DFT results

When a (100)-oriented tetragonal BaNiSi surface in P4/nmm (slab thickness = 6.0 Å) is calculated with r²SCAN, the mean nearest-neighbor separation is 2.558 Å, the separation of the film's two opposite outermost atomic planes is 4.635 Å and the minimum interatomic distance is 2.207 Å. When a (10-10)-oriented hexagonal Ti₃Pd₃Ge₂Si surface in P-62m (slab thickness = 22.6 Å) is calculated with r²SCAN, the mean nearest-neighbor separation is 2.537 Å, the separation of the film's two opposite outermost atomic planes is 21.22 Å and the minimum interatomic distance is 2.407 Å.